First-principles data

When monoclinic vanadium telluride V₃Te₄ (space group C2/m) (treated as non-magnetic) is calculated with r2SCAN+rVV10, the E_form is -0.3 eV atom⁻¹.
We ran r2SCAN+rVV10 on orthorhombic intermetallic K₂AuBi (space group Cmcm) and found that its E_form is -0.5 eV atom⁻¹.
We ran r2SCAN+rVV10 on monoclinic LaPaN₂Se (space group Cm) and found that its E_form is -2.1 eV atom⁻¹.
When tetragonal intermetallic Hg₆In₅ (space group P4/mmm) is calculated with r2SCAN meta-GGA, the E_form is 0.0 eV atom⁻¹.